Calculated properties

formula  space group  system  functional  remark  result
AlCuTe2  R-3m, #166  -  DFT (LDA)  -  average DOS within approximately ±0.2 eV of the Fermi level 0.479 states/eV per atom; average band velocity magnitude at EF 5.674 10⁵ m/s
NaCl-type InSe  -  -  DFT (r2SCAN)  -  average DOS within approximately ±0.2 eV of the Fermi level 0.483 states/eV per atom; average band velocity magnitude at EF 8.456 10⁵ m/s; Voigt–Reuss–Hill shear modulus 12.33 GPa; Hill-averaged Young's modulus 34.54 GPa; c11 68.74 GPa; c12 52.27 GPa
HfN4Nb2Zr  Pmmm, #47  ε_biax = +1.5% in the (100) plane  DFT (PBE)  -  average DOS within approximately ±0.2 eV of the Fermi level 0.459 states/eV per atom; strain energy 6.187 meV per atom; mean in-plane stress σ∥ (positive = tensile) 6.285 GPa
rock-salt CTi  -  -  SCAN  -  average DOS within approximately ±0.2 eV of the Fermi level 0.125 states/eV per atom
MgW  Cmmm, #65  ε_biax = -3% in the (010) plane  DFT (PBEsol)  -  average DOS within approximately ±0.2 eV of the Fermi level 0.550 states/eV per atom; strain energy 26.81 meV per atom; mean in-plane stress σ∥ (positive = tensile) -8.934 GPa
CS2Ti2  I4/mmm, #139  +3.38% [110]/[001] shear strain  rev-vdW-DF2  -  average DOS within approximately ±0.2 eV of the Fermi level 0.318 states/eV per atom
FeCoPt2  Fm-3m  -  DFT (PBEsol)  not the ground state  average DOS within approximately ±0.2 eV of the Fermi level 1.451 states/eV per atom; average band velocity magnitude at EF 2.471 10⁵ m/s; spin polarisation of the electronic states near the Fermi level -82.13 %; largest atomic spin magnetic moment 2.991 μ_B
MoNbS2Se2  P-6m2  -  rSCAN  -  average DOS within approximately ±0.2 eV of the Fermi level 0.435 states/eV per atom
HfMo2NbW2  Imm2, #44  keeping the HfZrW2Mo2 lattice  DFT (LDA)  -  average DOS within approximately ±0.2 eV of the Fermi level 0.582 states/eV per atom
AgCuInSn  Pmn21, #31  -  DFT (LDA)  -  average DOS within approximately ±0.2 eV of the Fermi level 0.345 states/eV per atom
CGe4Si5  R3m, #160  -  GFN1-xTB (tight binding)  -  average DOS within approximately ±0.2 eV of the Fermi level 0.054 states/eV per atom
TiWAl4  Amm2  +2% uniaxial strain along [001]  RPBE  -  average DOS within approximately ±0.2 eV of the Fermi level 0.604 states/eV per atom